First-principles data

[PBE] molybdenum iron boride (Mo2FeB2) (space group P4/mbm), under uniaxial strain of +2% in the [100] direction: near-Fermi-level density of states (DOS, window half-width ≈ 0.2 eV) = 0.536 states/eV per atom, spin polarisation near the Fermi level = -25.95 %, largest local spin magnetic moment μ_spin = 1.698 Bohr magnetons
[PBE] Cu2Sb-type manganese aluminum germanide (space group P4/nmm), under uniaxial strain of -2% in the [001] direction: near-Fermi-level density of states (DOS, window half-width ≈ 0.2 eV) = 0.491 states/eV per atom, spin polarisation near the Fermi level = -44.66 %, largest local spin magnetic moment μ_spin = 1.893 Bohr magnetons [experiment: unstrained MnAlGe (Cu2Sb type, P4/nmm): ordered moment 1.7 μB (for Mn, M(I) site)]
[PBE] PtAu (space group P-6m2): near-Fermi-level density of states (DOS, window half-width ≈ 0.2 eV) = 0.544 states/eV per atom, mean Fermi velocity ⟨v_F⟩ = 6.730 10⁵ m/s
[LDA] Ag3Cu2NiAl2 (space group Amm2): near-Fermi-level density of states (DOS, window half-width ≈ 0.2 eV) = 0.344 states/eV per atom
[r²SCAN] Ta2Nb2C3Si (space group R3m), under uniaxial strain of +0.75% in the [0001] direction: near-Fermi-level density of states (DOS, window half-width ≈ 0.2 eV) = 0.493 states/eV per atom
[r²SCAN] ZrTiN2 (space group R-3m), (0001) biaxial strain, ε = -3.6%: near-Fermi-level density of states (DOS, window half-width ≈ 0.2 eV) = 0.354 states/eV per atom
[PBEsol] VReS4 (space group P-6m2), P = 2 GPa: near-Fermi-level density of states (DOS, window half-width ≈ 0.2 eV) = 0.845 states/eV per atom
[rVV10] SnWS2Se2 (space group P3m1), on the lattice of SnGeS2Se2: near-Fermi-level density of states (DOS, window half-width ≈ 0.2 eV) = 0.330 states/eV per atom, Hill-averaged shear modulus G_H = 21.20 GPa, VRH Young's modulus = 52.68 GPa, second-order elastic constant C11 = 102.0 GPa, second-order elastic constant C12 = 26.19 GPa, second-order elastic constant C13 = 13.84 GPa
[r²SCAN] Sr2RuO2S2 (space group Imm2), (001) biaxial strain, ε = -1% (remark: doubtful: the average over energy may be far from the value at the Fermi level itself, and can even change the other way): near-Fermi-level density of states (DOS, window half-width ≈ 0.2 eV) = 0.387 states/eV per atom
[rev-vdW-DF2] VFe2Co (space group P4/mmm), -0.75% uniaxial strain along [100] (remark: doubtful): near-Fermi-level density of states (DOS, window half-width ≈ 0.2 eV) = 1.034 states/eV per atom, mean Fermi velocity ⟨v_F⟩ = 2.167 10⁵ m/s, spin polarisation near the Fermi level = -67.42 %, largest local spin magnetic moment μ_spin = 1.698 Bohr magnetons
[PBEsol] Ga4N3As (space group R3m): near-Fermi-level density of states (DOS, window half-width ≈ 0.2 eV) = 0.142 states/eV per atom
[r2SCAN+rVV10] TaPtSe4 (space group P2/m), P = 1 GPa: near-Fermi-level density of states (DOS, window half-width ≈ 0.2 eV) = 0.528 states/eV per atom